Simulation summary

Within DFT (LDA), CuAlBr4 in I-4 is found to have an elastic stiffness constant C$_{33}$ of 32.35 GPa, an elastic stiffness constant C$_{44}$ of 16.14 GPa, a Poisson's ratio ν$_{H}$ in the Hill approximation of 0.250, a longitudinal sound velocity v$_{l}$ (polycrystalline) of 2.705 km s⁻¹, a transverse sound velocity v$_{t}$ of the polycrystalline aggregate of 1.562 km s⁻¹ and an elastic Debye temperature θ$_{D}$ of 173.3 K.